Calculated properties

With HSE06, we obtain for the (010) face of Ti5In [Amm2] (7.3 Å film) a WF of 3.3 eV.
With BEEF-vdW, we obtain for the (10-10) face of Ti5Co [P6_3/mmc] (4.7 Å film) a WF of 3.9 eV.